* CaSrZr2O6 in P4/mmm, at 20 GPa: AM05 calculated direct gap Eg,dir 3.527 eV
* Zn4PtSeTe4 in P4mm: GGA-PBE (remark: doubtful) N(E) within ~0.2 eV of EF 0.363 states/eV per atom
* Ca2IrCrO6 in P-1: PBE+U cell length a 5.393 Å, lattice parameter b 5.582 Å, lattice parameter c 7.697 Å
* Ga3PAs2 in Imm2: PET-OMat-S (machine-learned potential) (remark: without LO-TO splitting) top zone-centre optical mode 339 cm⁻¹
* GeSSe in P3m1: rev-vdW-DF2 VRH shear modulus G 16.50 GPa, Hill-averaged Young's modulus 43.01 GPa, C11 97.88 GPa, C12 44.17 GPa, C13 20.77 GPa, C33 30.33 GPa
* GeSiO4 in P2, -1.5% uniaxial strain along [001], other dimensions held: r²SCAN average nearest-neighbour interatomic distance 1.651 Å, shortest O–X distance (X in the first shell) 1.615 Å, distance from O to its farthest first-shell neighbor 1.742 Å
* KBiTi2O6 in P4/mmm: HSE03 calculated band gap Eg 3.07 eV; vs experimental value: K0.5Bi0.5TiO3 (alloy, P4mm): optical gap 3.01 eV (ceramic, direct, (αhν)^2 plot, UV-visible Tauc plot)
* CdZnSSe in Pmc21, +2.4% uniaxial strain along [010]: GGA-PBEsol (remark: doubtful) mean clamped-ion dielectric constant 7.016, static refractive index n(0) averaged over directions 2.649
* PbMg5S3Se3 in Cm, at 8 GPa: SevenNet-0 (machine-learned potential) volume per atom 21.8 A^3/atom
* HfZrS4 in P2/m, +2% biaxial strain in the (100) plane, other dimensions held: r2SCAN+rVV10 calculated direct gap Eg,dir 1.274 eV
* Mg2HfSiO6 in R3: GGA-PBEsol C33 230.0 GPa, C44 84.21 GPa, Poisson's ratio νH in the Hill approximation 0.256, speed of sound (longitudinal, polycrystalline) 7.012 km/s, transverse elastic wave velocity in the polycrystal 4.015 km/s, Debye temperature ΘD from the average sound velocity 617.2 K
* Si2GeO6 in C222, +2% biaxial strain in the (010) plane: GGA-PBEsol volume per atom 14.8 A^3/atom
* GaAlO3 in Cm, -1.6% biaxial strain in the (100) plane: MACE-MPA-0 (machine-learned potential) strain energy 4.443 meV per atom, mean in-plane normal stress in the tension-positive convention -4.402 GPa
* TiTa2N3 in I4/mmm: GGA-PBEsol C33 704.1 GPa, C44 103.6 GPa, Poisson's ratio νH in the Hill approximation 0.292, speed of sound (longitudinal, polycrystalline) 6.673 km/s, transverse elastic wave velocity in the polycrystal 3.615 km/s, Debye temperature ΘD from the average sound velocity 554.6 K
* zinc-blende AlP in F-43m, +2.25% shear strain between [110] and [001]: r²SCAN strain energy 2.170 meV per atom, shear stress component 1.503 GPa
* InBP2 in R3m: PET-OMat-S (machine-learned potential) minimum optical phonon frequency ω_min at the Γ point (imaginary modes negative) 56.15 cm⁻¹